First-principles data

| Crystal | Space group | Method | Remark | Result |
|---|---|---|---|---|
| tetragonal Li₂GaBS₄ | I4̄ | DFT (r2SCAN) | without LO-TO splitting | ω_max(Γ) 625 1/cm |
| monoclinic intermetallic Ru₃Ni₂Al₅ | P2/m | BEEF-vdW | - | average volume per atom 13.1 Å³ per atom |